First-principles data

[DD-PBE0 on HSE06 geometries] diamond cubic Si [Fd3̄m, no. 227], Pd_Si defect, charge -1, spin 1/2, about C1 symmetry, nucleus: Si with 4 Si at 2.35 to 2.36 Å, 5.97 Å from the atom with the most spin (remark: not the lowest state that a search found; the ground state is unsure): spin density integrated over the atom's Voronoi cell = 0.034 electrons
[r²SCAN with HSE06 band edges + a hydrogenic model with r²SCAN's band mass] cuprite (Cu₂O), Sr_Cu defect, under the most favourable growth conditions for the dopant, Δμ_Sr = -4.53 eV and Δμ_Cu = 0 eV relative to the elemental phases (remark: not converged with the cell's size; not checked against measurements): energy of formation for net charge 0 with the electron chemical potential at the VBM = 2.66 eV
[dielectric-dependent range-separated hybrid r²SCAN] vacancy of P beside a vacancy of P across the layer in free-standing monolayer phosphorene: favoured charge state q for E_F in the middle of the gap = 0.00 e, upper end of the range of stable charges = 0.00 e, minimum stable charge state = -1 e
[PBEsol on rescaled r²SCAN geometries] single N atom inserted into amorphous Ta₂N, in one cell, at the most stable site, with nearby atoms Ta 2.14, Ta 2.14, Ta 2.15, Ta 2.19, Ta 2.20, Ta 2.48 Å away, without zero-point energy (remark: not checked against measurements; a learned potential made the glass): energy of solution per solute atom at the most favorable site with respect to gas-phase N₂ = -2.34 eV